First-principles data

When slip by 1/3[1̄21̄0] on the (101̄0) plane in cadmium(II) sulfide (P6₃mc) (slip between the closely spaced atomic planes, d = 1.20 Å) is calculated with PBEsol on r2SCAN geometries (remark: not checked against measurements), the unstable stacking fault energy γ_usf with in-plane relaxation also allowed is 921 mJ/m².